Computed values

r²SCAN run on GaCa3Na3P4 in P6_3mc, #186, T = 300 K finished: lattice thermal conductivity (kL) = 1.8 W/m·K, lattice thermal conductivity κl in the absence of isotopic disorder = 1.8 W/m·K, polycrystalline lattice thermal conductivity (100 nm grain size) = 1.4 W/m·K, phonon thermal diffusivity = 1.1 mm²/s, CV = 1.66 MJ/(m³ K), anharmonic linewidth/frequency (heat-capacity-weighted, %) = 3.0
r²SCAN+U run on SrNi2V2O8 in I41cd, at 300 K finished: intragranular κ_lat along the a axis (grain size 100 nm) = 1.5 W/m·K, intragrain lattice thermal conductivity along b for a grain size of 100 nm = 1.5 W/m·K, c-axis lattice thermal conductivity of a single 100 nm grain = 2.1 W/m·K